Computed values

HSE06 run on rocksalt SnTe (Fm3̄m, no. 225) finished: calculated band gap = 0.4 eV [expt.: band gap 0.3 eV (rock-salt, 0 K, direct)]